When rhombohedral argon (Ar) (space group R-3m) (at 2 GPa) is calculated with LDA (remark: doubtful: it includes the strain energy of another functional's geometry), the enthalpy difference with respect to bcc is -12.18 meV/atom.